Calculated properties

ωB97M-V//ωB97X-D3(BJ) run on EI fragmentation SeI + e⁻ → I⁺ + Se + 2e⁻ in the gas phase (remark: not checked against measurements) finished: thermodynamic energy threshold E_thr at 0 K = 12.19 eV
CCSD(T)//ωB97X-D3(BJ) run on gas-phase ion-pair formation e⁻ + AlMe2(NHMe) → AlMe(NHMe)⁺ + CH3⁻ + e⁻ (remark: not checked against measurements) finished: thermodynamic energy threshold E_thr at 0 K = 9.85 eV
B2GP-PLYP-D3(BJ)//ωB97X-D3(BJ) run on gas-phase dissociative ionization e⁻ + Ru(CO)3(CNMe) → Ru(CO)2(CNMe)⁺ + CO + 2 e⁻, CNMe: methyl isocyanide (remark: not checked against measurements) finished: thermodynamic energy threshold E_thr at 0 K = 8.73 eV
ωB97M-V//ωB97X-D3(BJ) run on the gas-phase dissociative ionization e⁻ + OsO3F2 → OsO2F2 + O⁺ + 2 e⁻ (remark: not checked against measurements; far from the other functionals) finished: thermodynamic energy threshold E_thr at 0 K = 16.82 eV
ωB97M-V//ωB97X-D3(BJ) run on gas-phase dissociative ionization e⁻ + GaMeI → GaI + CH3⁺ + 2 e⁻ (remark: not checked against measurements) finished: thermodynamic energy threshold E_thr at 0 K = 10.65 eV
B2GP-PLYP-D3(BJ)//ωB97X-D3(BJ) run on gas-phase dissociative electron attachment e⁻ + Si(OMe)3(OiPr) → Si(OMe)3 + OiPr⁻ (remark: not checked against measurements) finished: thermodynamic energy threshold E_thr at 0 K = 3.64 eV
CCSD(T)//ωB97X-D3(BJ) run on appearance of Cl⁺ from gaseous GeF₂Cl under electron impact (co-products: GeF₂ + 2 e⁻) (remark: not checked against measurements) finished: thermodynamic energy threshold E_thr at 0 K = 14.47 eV
PBE0-D3(BJ)//ωB97X-D3(BJ) run on the gas-phase dissociative electron attachment e⁻ + Ru(C6H6) → Ru⁻ + C6H6 (remark: not checked against measurements; an atom's spin-orbit lowering may be too small) finished: thermodynamic energy threshold E_thr at 0 K = 0.99 eV
CCSD(T)//ωB97X-D3(BJ) run on the gas-phase dissociative electron attachment e⁻ + SiH2Br → SiHBr + H⁻ (remark: not checked against measurements) finished: thermodynamic energy threshold E_thr at 0 K = 1.76 eV
r2SCAN-D4//ωB97X-D3(BJ) run on gas-phase dissociative electron attachment e⁻ + SiCl3(OPh) → SiCl2(OPh)⁻ + Cl (remark: not checked against measurements) finished: thermodynamic energy threshold E_thr at 0 K = 2.10 eV
ωB97M-V//ωB97X-D3(BJ) run on gas-phase dissociative ionization e⁻ + AcOMe → CH3OCO + CH3⁺ + 2 e⁻, parent molecule: methyl acetate finished: thermodynamic energy threshold E_thr at 0 K = 13.80 eV
CCSD(T)//ωB97X-D3(BJ) run on gas-phase dissociative ionization e⁻ + GeH3(SMe) → GeH3 + SMe⁺ + 2 e⁻ (remark: not checked against measurements) finished: thermodynamic energy threshold E_thr at 0 K = 12.37 eV
B2GP-PLYP-D3(BJ)//ωB97X-D3(BJ) run on the gas-phase dissociative ionization e⁻ + BH2(OH) → BH(OH)⁺ + H + 2 e⁻ (remark: not checked against measurements) finished: thermodynamic energy threshold E_thr at 0 K = 11.27 eV
r2SCAN-D4//ωB97X-D3(BJ) run on gas-phase dissociative ionization e⁻ + Ir(thd)(CO) → Ir(CO)⁺ + thd + 2 e⁻, thd: 2,2,6,6-tetramethyl-3,5-heptanedionato (remark: not checked against measurements) finished: thermodynamic energy threshold E_thr at 0 K = 12.57 eV
r2SCAN-D4//ωB97X-D3(BJ) run on gas-phase dissociative ionization e⁻ + GeMeBr3 → GeBr3⁺ + CH3 + 2 e⁻ (remark: not checked against measurements) finished: thermodynamic energy threshold E_thr at 0 K = 11.07 eV
B2GP-PLYP-D3(BJ)//ωB97X-D3(BJ) run on the gas-phase dissociative ionization e⁻ + InH2(NEt2) → InH2 + NEt2⁺ (rearranged) + 2 e⁻ (remark: not checked against measurements) finished: thermodynamic energy threshold E_thr at 0 K = 7.81 eV